DFT results

crystal; space group; method; M_tot (excl. Tb 4f) [μB per formula unit]
TbCe₃Rb₄S₈; R3̄m, No. 166; r2SCAN+rVV10; 0.00